DFT results

When monoclinic NbO5Ta [Pm, no. 6] is calculated with r²SCAN (remark: doubtful), the hole mass (harmonic mean over directions) is 2.136 m_e.
We ran r²SCAN on cubic Cd2MgO6Te [Fm-3m, no. 225] and found that its volume is 11.7 Å³ per atom.
We ran rSCAN on tetragonal CdRbSb [P4/nmm, no. 129] (+2.4% isotropic strain within the (001) plane) and found that its volume is 35.7 Å³ per atom.
When hexagonal ReSSe [P63mc, no. 186] (under an applied pressure of 1 GPa) is calculated with r²SCAN+rVV10, the density of states within about 0.2 eV of the Fermi level is 0.881 states/eV per atom.
We ran PBEsol+U on tetragonal ordered SrHf0.5Ti0.5O3 [P4/mmm, no. 123] (remark: doubtful) and found that its electron effective mass is 0.70 electron masses.
We ran HSE06@PBE on rhombohedral ordered Ge0.25Si0.75O2 [R3m, no. 160] and found that its calculated smallest direct gap is 6.442 eV.
When monoclinic ordered Hg0.5Zn0.5S [Cm, no. 8] (+1.6% (001) biaxial strain, out-of-plane dimension fixed) is calculated with Stillinger-Weber (force field), the energy relative to the unstrained cell is 5.776 meV/atom and the mean in-plane stress, positive in tension is 2.514 GPa.
When hexagonal MoReS2Te2 [P-6m2, no. 187] is calculated with r²SCAN+rVV10, the density of states within about 0.2 eV of the Fermi level is 0.277 states/eV per atom.
We ran PET-MAD-S 1.6 (machine-learned potential) on cubic Cl6Cs2CuIn [Fm-3m, no. 225] and found that its volume is 26.7 Å³ per atom.
When hexagonal Al3C6Zr4 [P63/mmc, no. 194] is calculated with r²SCAN, the volume is 12.3 Å³ per atom.
When triclinic ordered Sn0.25Si0.25Ge0.5O2 [P-1, no. 2] (+0.5% isotropic strain within the (001) plane) is calculated with rigid-ion Morse (force field), the volume is 9.8 Å³ per atom.
When orthorhombic F4MnNa2O [Cmc21, no. 36] is calculated with PBE+U, the volume is 14.2 Å³ per atom.
We ran HSE03 on tetragonal O6RuSr2Ti [P4/mmm, no. 123] and found that its calculated band gap is 0.00 eV.
When 2H-WTe2 [P63/mmc] is calculated with rev-vdW-DF2, the density is 9.544 g/cm³, the mean distance to the nearest neighbour is 2.737 Å, the lattice constant a is 3.536 Å and the mean distance from the W site to its 6 nearest neighbours is 2.737 Å. In experiments on WTe2 (orthorhombic, Pmn21), the density is 9.43 g/cm³ (298 K).
We ran LDA on hexagonal Al2NP [P-6m2, no. 187] and found that its hole mass (harmonic mean over directions) is 1.359 m_e.
We ran GGA-PBEsol on 2H-Si0.5Ge0.5 (-1.6% isotropic strain within the (0001) plane) and found that its volume is 20.6 Å³ per atom.